Calculated properties

Formula; System; Theory; Remark; Result
Al-terminated Al3Ta(110) surface with one Al atom at 5.3 Å depth replaced by Pt; -; r2SCAN+rVV10 on rescaled rev-vdW-DF2 geometries; the same calculation in rev-vdW-DF2 missed its lab check on pure metals; substitution energy (Pt taken from solid Pt, Al returned to solid Al) -0.69 eV
single W dopant replacing a host atom 3.8 Å under the Ir(100) surface; -; BEEF-vdW on rescaled rev-vdW-DF2 geometries; "the same calculation in rev-vdW-DF2 missed its lab check on pure metals; the real surface reconstructs, unlike this one"; substitution energy (W taken from solid W, Ir returned to solid Ir) -0.92 eV
substitutional O at the Si site 5.0 Å below the Ni/Si-terminated NiSi(010) surface; indexed with b < a < c, O off-site after relaxation; rev-vdW-DF2; this method missed its lab check on pure metals; substitution energy (O taken from gaseous H2O minus H2, Si returned to solid Si) 3.07 eV
Br substituting for one Ru atom in the first layer of the Ru(10-10) surface; Br shifts off the site during geometry optimization; r2SCAN+rVV10 on rescaled rev-vdW-DF2 geometries; "the same calculation in rev-vdW-DF2 missed its lab check on pure metals; metastable, as the impurity lies lower away from the site"; "substitution energy (Br taken from gaseous HBr minus ½ H2, Ru returned to solid Ru) -0.92 eV; segregation energy (from the like site 4.6 Å deep, negative if this site is favored) -5.58 eV"
one iridium atom incorporated on the aluminum sublattice of Al3Sc at 2.5 Å below the Al/Sc-terminated (111) face; -; RPBE on rescaled rev-vdW-DF2 geometries; the same calculation in rev-vdW-DF2 missed its lab check on pure metals; "substitution energy (Ir taken from solid Ir, Al returned to solid Al) -0.86 eV; segregation energy (from the like site 4.9 Å deep, negative if this site is favored) 0.11 eV"
P in place of one Mo atom 2.5 Å below the Mo(111) surface; -; rev-vdW-DF2; this method missed its lab check on pure metals; "substitution energy (P taken from gaseous PH3 minus 3/2 H2, Mo returned to solid Mo) -0.03 eV; segregation energy (from the like site 5.2 Å deep, negative if this site is favored) -0.01 eV"
F in place of one Ti atom 3.8 Å below the Si/Ti-terminated Ti5Si3(0001) surface; F relaxes off the site; r2SCAN+rVV10 on rescaled rev-vdW-DF2 geometries; "the same calculation in rev-vdW-DF2 missed its lab check on pure metals; the slab may have a lower magnetic state"; substitution energy (F taken from gaseous HF minus ½ H2, Ti returned to solid Ti) 3.60 eV
Mn substituting for one W atom in the first layer of the W(110) surface; -; BEEF-vdW on rescaled rev-vdW-DF2 geometries; the same calculation in rev-vdW-DF2 missed its lab check on pure metals; "substitution energy (Mn taken from a free Mn atom, W returned to solid W) -3.38 eV; segregation energy (from the like site 4.4 Å deep, negative if this site is favored) -0.61 eV"
Si-terminated NiSi2(111) surface with one Si atom at 1.4 Å depth replaced by Mg; -; BEEF-vdW on rescaled rev-vdW-DF2 geometries; the same calculation in rev-vdW-DF2 missed its lab check on pure metals; "substitution energy (Mg taken from solid Mg, Si returned to solid Si) 0.29 eV; segregation energy (from the like site 4.6 Å deep, negative if this site is favored) 0.61 eV"
Si substituting for one Rh atom in the first layer of the Rh(110) surface; -; rev-vdW-DF2; this method missed its lab check on pure metals; "substitution energy (Si taken from solid Si, Rh returned to solid Rh) -2.24 eV; segregation energy (from the like site 5.2 Å deep, negative if this site is favored) -0.92 eV"
I in place of one Si atom 4.4 Å below the Si-terminated tetragonal MoSi2(112) surface; -; BEEF-vdW on rescaled rev-vdW-DF2 geometries; the same calculation in rev-vdW-DF2 missed its lab check on pure metals; substitution energy (I taken from gaseous HI minus ½ H2, Si returned to solid Si) 4.04 eV
one titanium atom incorporated on the aluminum sublattice of CoAl at 2.1 Å below the Al/Co-terminated (110) face; -; r2SCAN+rVV10 on rescaled rev-vdW-DF2 geometries; "the same calculation in rev-vdW-DF2 missed its lab check on pure metals; the slab may have a lower magnetic state"; "substitution energy (Ti taken from solid Ti, Al returned to solid Al) -0.18 eV; segregation energy (from the like site 4.1 Å deep, negative if this site is favored) -0.25 eV"
Si-terminated ZrSi2(021) surface with one Si atom at 5.6 Å depth replaced by Al; axes c < a < b; rev-vdW-DF2; this method missed its lab check on pure metals; substitution energy (Al taken from solid Al, Si returned to solid Si) 0.54 eV
Ge replacing one Si atom in the outermost atomic layer of the Si-terminated (112) surface of tetragonal WSi2; -; BEEF-vdW on rescaled rev-vdW-DF2 geometries; the same calculation in rev-vdW-DF2 missed its lab check on pure metals; "substitution energy (Ge taken from solid Ge, Si returned to solid Si) -0.27 eV; segregation energy (from the like site 4.4 Å deep, negative if this site is favored) -1.04 eV"
MnP-type RhSi(011) slab in which one Rh atom 3.3 Å below the Si-terminated surface is replaced by N; indexed with b < a < c, N off-site after relaxation; RPBE on rescaled rev-vdW-DF2 geometries; the same calculation in rev-vdW-DF2 missed its lab check on pure metals; substitution energy (N taken from gaseous NH3 minus 3/2 H2, Rh returned to solid Rh) 3.74 eV
Si-terminated CoSi2(111) surface with one Si atom at 1.5 Å depth replaced by Ir; -; RPBE on rescaled rev-vdW-DF2 geometries; "the same calculation in rev-vdW-DF2 missed its lab check on pure metals; the thin clean slab is slightly more stable with its upper planes slid"; "substitution energy (Ir taken from solid Ir, Si returned to solid Si) 0.54 eV; segregation energy (from the like site 6.1 Å deep, negative if this site is favored) 0.26 eV"